Calculated properties

We ran PBE+D3(BJ) on ordered Hf0.5Zr0.5Se2 in C2/m, #12 and found that its V/N is 24.3 A^3/atom.